DFT results

With PBEsol+D3(BJ), we obtain for C$_{4}$H$_{5}$NO$_{4}$S (P$\bar{1}$) (+2% biaxial strain in the (100) plane) a theoretical electronic band gap of 3.57 eV.